formula, space group, theory, remark, calculated band gap [eV], expt.
orthorhombic Cu2AlBS4, "Pmn21, orthorhombic", DD-r²SCANH with spin-orbit coupling, -, 2.95, -
orthorhombic Rb2Pt3S4, "Fmmm, orthorhombic", HSE06, -, 2.42, -
hexagonal CsMnCrBr6, "P63/mmc, hexagonal", r2SCAN, -, 0.33, -
rhombohedral Rb3Nd2Ag3O6, "R-3, rhombohedral", r2SCAN, 4f levels left out, 2.68, -
orthorhombic Li2BeO2, "Amm2, orthorhombic", HSE06, -, 4.50, -
orthorhombic LaTaON2 (lanthanum tantalum oxynitride), "I212121, orthorhombic", r²SCAN+rVV10, -, 1.24, "LaTaON2 (perovskite): optical gap = 2.0 eV (powder, from absorption onset wavelength, diffuse reflectance)"
monoclinic Ga(OH)F2, "C2/c, monoclinic", HSE06, -, 5.87, -
tetragonal LiCu3O3, "P4/nmm, tetragonal", r2SCAN, -, 0.00, -